First-principles data

ZrAl2CaO6 (Imm2), same cell size and shape as PbAl2ZrO6
functional: PBEsol
avg. NN distance r_NN: 1.968 angstrom
mean bond length between the Ca site and its 5 nearest neighbours: 2.389 angstrom

Hf2Zr2TiN5 (R-3m), +1% biaxial strain in the (0001) plane
functional: PBEsol
average volume per atom: 11.3 A^3/atom

LiSbSeTe, isolated sheet
functional: PBEsol
E_vac − E_VBM: 4.50 eV

BiPTa2O4S4 (Cm)
functional: PBEsol
calculated minimum direct band gap: 2.297 eV

Al2In5PAs6 (Imm2)
functional: LAK
electron effective mass: 0.09 m_e

VNaO2 (C2/m), biaxial ε_∥ = +0.5%, (001) plane
functional: PBEsol
average volume per atom: 10.1 A^3/atom

ordered Ga0.75Al0.25N (P3m1), under uniaxial strain of +1.6% in the [0001] direction
functional: PBEsol+D3
average volume per atom: 11.2 A^3/atom

α-alane (AlH3), +2% strain along [0001], no Poisson relaxation
functional: LDA
remark: without LO-TO splitting
highest-frequency Γ mode without LO–TO splitting: 1861 cm^-1